| Compound | Case | Method | Remark | Total electron-impact ionization cross section at 50 eV [Å²] | Total electron-impact ionization cross section at 70 eV [Å²] | Total electron-impact ionization cross section at 100 eV [Å²] | Total electron-impact ionization cross section at 200 eV [Å²] | Total electron-impact ionization cross section at 500 eV [Å²] | Total electron-impact ionization cross section at 1000 eV [Å²] |
|---|---|---|---|---|---|---|---|---|---|
| gaseous Ti(OiPr)3 | name: triisopropoxotitanium | binary-encounter-Bethe (BEB) theory on Hartree-Fock orbitals with an ωB97M-V threshold | not checked against measurements; Hartree-Fock's electronic state may differ from DFT's | 28.4 | 30.9 | 30.7 | 25.1 | 15.1 | 9.23 |
| gaseous Ru(acac)2(CO)2 | name: bis(acetylacetonato)dicarbonylruthenium | binary-encounter-Bethe (BEB) theory on Hartree-Fock orbitals with an ωB97M-V threshold | not checked against measurements; Hartree-Fock's electronic state may differ from DFT's | 33.1 | 36.5 | 36.7 | 30.6 | 18.7 | 11.5 |